Crystal & Symmetry & Case & Functional & Remark & Transverse orbital magnetoresistance Δρ/ρ (averaged over three axes, with field times mean free path at 100 T nm) [%] & Transverse orbital magnetoresistance Δρ/ρ (averaged over three axes, with field times mean free path at 1000 T nm) [%] & Longitudinal orbital magnetoresistance Δρ/ρ (averaged over three axes, with field times mean free path at 100 T nm) [%] & Longitudinal orbital magnetoresistance Δρ/ρ (averaged over three axes, with field times mean free path at 1000 T nm) [%] \\
\hline
Nb$_{7}$B$_{4}$C$_{4}$ & No. 71 & r²SCAN geometry, a < b < c setting & LAK + Boltzmann transport with a constant mean free path & not checked against measurements & 3.9 & 96 & 2.0 & 26 \\
La5Cu4As4O4Cl2 & I4/mmm & r2SCAN structure & r2SCAN + SOC + Boltzmann transport with a constant mean free path & not checked against measurements & 3.9 & 150 & 2.7 & 20 \\